| crystal | space group | case | method | remark | result |
|---|---|---|---|---|---|
| brannerite-type ZnV2O6 | C2/m | +3% biaxial strain in the (010) plane | r2SCAN | doubtful | directionally averaged hole effective mass (harmonic mean) 1.500 m0; average in-plane stress (tensile positive) 1.865 GPa |
| cubic silver tantalate | - | keeping the KTaO3 lattice | HSE06 | - | computed band gap E_g 3.37 eV |
| C18H10Cl2 | P-1 | at 2 GPa | r2SCAN+D3(BJ)-ATM | - | computed E_g^dir 1.130 eV |
| NbPt2Se4Te2 | Cm | -0.5% uniaxial deformation along [010] | rev-vdW-DF2 | - | computed band gap E_g 0.00 eV |